orthorhombic MnO$_{4}$U (Imma) by r²SCAN+U => effective density of states in the valence band at room temperature 6e+19 cm^-3, energy separation to the next valence band of the same spin 0.31 eV, energy distance to the opposite-spin VBM 1.47 eV
monoclinic C$_{8}$H$_{22}$Br$_{2}$Si$_{3}$ (C2/c) by r²SCAN+rVV10 => Pugh ratio (K/G) 1.94, longitudinal sound velocity v$_{L}$ 3.03 km/s, transverse sound velocity 1.67 km/s, mean acoustic wave velocity 1.86 km/s, Debye temperature T$_{D}$ 252 K, minimum lattice thermal conductivity 0.73 W m⁻¹ K⁻¹
tetragonal CaLa$_{4}$Te$_{5}$ (I4/m) by r²SCAN+rVV10 => reflectivity for light of wavelength 450 nm 15 %, reflectivity for light of wavelength 550 nm 13 %, reflectivity for light of wavelength 633 nm 22 %, reflectivity for light of wavelength 650 nm 23 %
RaLaF5 (C2/c) by DFT (r2SCAN) => VB1–VB2 splitting 0.00 eV